Task: estimate the MS1 result for a two-dimensional structure of Y2CI2 [P-3m1] (1 layer thick).
Answer: EA 4.4 eV